DFT results

Compound & Space group & Theory & Bare plasma frequency ωpl [eV] & rms electron group velocity at EF [×10⁵ m/s] & ρ0λ product [×10⁻¹⁶ Ω m²] & Smallest intraband plasma frequency [eV] & Maximum plasma energy ħω_p [eV] & Product of bulk resistivity and mean free path (ρ0λ) along the optimal axis [×10⁻¹⁶ Ω m²] \\
\hline
LaMg10Pd2 & Fmmm & r²SCAN & 3.96 & 5.16 & 17.9 & 3.59 & 4.50 & 14.4 \\
Ca3O12Ru4Sr & Pm & r²SCAN & 2.41 & 2.78 & 26.0 & 2.30 & 2.49 & 24.6 \\
AuBa2Ga4Pt3 & P-4m2 & r²SCAN & 4.19 & 5.19 & 15.4 & 2.58 & 4.79 & 11.6 \\
MnPd3Zn2 & P4/mmm & r²SCAN & 4.11 & 6.59 & 20.5 & 3.94 & 4.43 & 17.5 \\
Mg3Ag2In & P4/mmm & r²SCAN & 7.71 & 12.3 & 10.6 & 7.60 & 7.77 & 10.5 \\
CuIn4Sc5 & P4/mmm & r²SCAN & 3.39 & 4.05 & 19.1 & 2.52 & 3.76 & 15.9 \\
CoFe4V & P4/mmm & r²SCAN & 4.48 & 4.28 & 11.8 & 4.26 & 4.89 & 10.2 \\
Er2NiSn6 & Cmmm & r²SCAN & 4.56 & 7.92 & 19.8 & 2.66 & 5.53 & 13.6 \\
AgCuY4 & P4/mmm & r²SCAN & 2.71 & 3.13 & 24.6 & 1.58 & 3.12 & 19.6 \\
ThRh2 & P63/mmc & r²SCAN & 2.49 & 4.36 & 40.1 & 1.92 & 2.74 & 36.0 \\
CuGa17Zn11 & Cm & r²SCAN & 4.34 & 6.77 & 19.5 & 4.15 & 4.55 & 18.3 \\
Ga2In3Sn2 & C2/m & r²SCAN & 7.17 & 11.2 & 11.2 & 6.54 & 7.52 & 10.1 \\